Au5Cu, (100) surface slab, ~10 Å thick, outermost Au replaced by Li / DFT (PBEsol) / mean distance to the nearest neighbour: 2.587 Å / height between the outermost atoms: 7.611 Å / distance from a replaced site to the nearest atom of the rest of the film: 2.482 Å
Ta3W2Mo3 (Immm, no. 71), (010) facet, slab thickness = 6.7 Å / r2SCAN meta-GGA / mean distance to the nearest neighbour: 2.708 Å / distance between the film's outermost nuclei: 4.455 Å / shortest distance between two atoms: 2.664 Å